DFT results

* LaScP (I4/mmm): HSE06 hybrid DFT near-Fermi-level density of states (DOS, window half-width ≈ 0.4 eV) 0.847 states/eV per atom
* Y3PdIn5 (P31m), neutral V_Y center, 27-atom cell: GGA-PBEsol near-Fermi-level density of states (DOS, window half-width ≈ 0.4 eV) 0.440 states/eV per atom